Simulation summary

Ta3SiGe5 (C2, #5) | PBEsol | mean density of states in a window of roughly ±0.4 eV centred on EF: 0.317 states/eV per atom | ΔE_mix vs. P6222 TaSi2 and P6222 TaGe2: 10.54 meV/atom
tungsten ditelluride (WTe2) (Pmn21, #31) | optB86b-vdW | mean density of states in a window of roughly ±0.4 eV centred on EF: 0.294 states/eV per atom
ordered Hf0.4Zr0.6N (C2/m, #12), neutral N monovacancy (V_N) (site 3 of 3), 30 atoms per supercell | PBE | mean density of states in a window of roughly ±0.4 eV centred on EF: 0.332 states/eV per atom
SnGeC2Si8 (Cm, #8) | PBE | mean density of states in a window of roughly ±0.4 eV centred on EF: 0.185 states/eV per atom | max. Γ phonon freq. (computed cell): 664.0 cm⁻¹
platinum nickel silicide PtNiSi2 (Pmc21, #26), neutral antisite Si on the Ni sublattice (Si_Ni), 32 atoms per supercell | PBE | mean density of states in a window of roughly ±0.4 eV centred on EF: 0.300 states/eV per atom
titanium molybdenum selenide TiMoSe4 (P-6m2, #187) | GFN1-xTB (tight binding) (remark: doubtful: it relaxed to a cell whose proportions differ from the given one's by over 8%) | mean density of states in a window of roughly ±0.4 eV centred on EF: 0.572 states/eV per atom
Pt3NiAl4 intermetallic (R3, #146), neutral B in an interstitial position (B_i), 32-atom supercell under -0.5% (0001) biaxial strain ({111} of the parent cubic lattice) | r2SCAN | mean density of states in a window of roughly ±0.4 eV centred on EF: 0.180 states/eV per atom
zirconium tungsten ruthenium silicide Zr3WRu2Si3 (Amm2, #38), Hf substitutional on Zr (Hf_Zr) (site 1 of 2), 11.1% Hf doping | PBE | mean density of states in a window of roughly ±0.4 eV centred on EF: 0.383 states/eV per atom
RuCoAl2 (Fm-3m), Cu substituting for Ru, 1 in 8 | WC | mean density of states in a window of roughly ±0.4 eV centred on EF: 0.420 states/eV per atom
RuNbO4 (Cmmm), neutral Ru vacancy, 24-atom cell | r2SCAN | mean density of states in a window of roughly ±0.4 eV centred on EF: 0.555 states/eV per atom
Mg2YLu3 intermetallic (C2, #5) | PBEsol | mean density of states in a window of roughly ±0.4 eV centred on EF: 1.260 states/eV per atom | ΔE_mix vs. R32 MgY2 and R32 MgLu2: 4.911 meV/atom
MgCu4Sn intermetallic (F-43m, #216) | LDA | mean density of states in a window of roughly ±0.4 eV centred on EF: 0.195 states/eV per atom
Hf6ZrTiC2N6 (Pm, #6), neutral C monovacancy (V_C) (site 1 of 2), 32 atoms per supercell | r2SCAN | mean density of states in a window of roughly ±0.4 eV centred on EF: 0.322 states/eV per atom
niobium tungsten molybdenum sulfide Nb2WMoS8 (Pmm2, #25), Ta substitutional on Mo (Ta_Mo), 1/4 substitution | vdW-DF2 (remark: doubtful) | mean density of states in a window of roughly ±0.4 eV centred on EF: 0.473 states/eV per atom
L12 Ni3Fe (Pm-3m, #221), Co substitutional on Fe (Co_Fe), 1/8 substitution | PBEsol | mean density of states in a window of roughly ±0.4 eV centred on EF: 0.956 states/eV per atom | spin polarization around the Fermi energy: -62.17 % | total spin moment per cell: 37.88 Bohr magnetons | maximum spin magnetic moment on a single atom: 2.932 Bohr magnetons
lithium aluminum silicide LiAlSi (P4/nmm, #129) | r²SCAN+D4 | mean density of states in a window of roughly ±0.4 eV centred on EF: 0.121 states/eV per atom
tellurium (Te) (Pm-3m, #221) | PBE+D3(BJ) | mean density of states in a window of roughly ±0.4 eV centred on EF: 0.583 states/eV per atom | VRH shear modulus G: 10.28 GPa | aggregate Young's modulus Y (VRH): 29.10 GPa | C11: 111.8 GPa | C12: 30.75 GPa | C44: 1.96 GPa [expt.: Te (P3121): shear modulus = 16.7 GPa (polycrystal, 298 K), Young's modulus = 41 GPa]
Y2Re4SiGeC2 (Amm2, #38) | PW91 | mean density of states in a window of roughly ±0.4 eV centred on EF: 0.541 states/eV per atom
platinum palladium silicide Pt3PdSi4 (Pm, #6) | optB88-vdW | mean density of states in a window of roughly ±0.4 eV centred on EF: 0.258 states/eV per atom
zirconium niobium fluoride ZrNbF6 (Fm-3m, #225) | r2SCAN (remark: doubtful) | mean density of states in a window of roughly ±0.4 eV centred on EF: 0.833 states/eV per atom
Ta2CN (P3m1, #156), neutral N monovacancy (V_N), 36 atoms per supercell | r2SCAN | mean density of states in a window of roughly ±0.4 eV centred on EF: 0.385 states/eV per atom
PdGa5 (I4/mcm), Cu substituting for Pd, 1 in 4 | PBEsol (remark: doubtful) | mean density of states in a window of roughly ±0.4 eV centred on EF: 0.239 states/eV per atom
tantalum niobium carbide Ta5NbC6 (Pmmm, #47), Mo substitutional on Ta (Mo_Ta) (site 3 of 3), 10% Mo doping | PBE | mean density of states in a window of roughly ±0.4 eV centred on EF: 0.338 states/eV per atom
hafnium tantalum carbide HfTa2C3 (P2/m, #10) | LAK | mean density of states in a window of roughly ±0.4 eV centred on EF: 0.261 states/eV per atom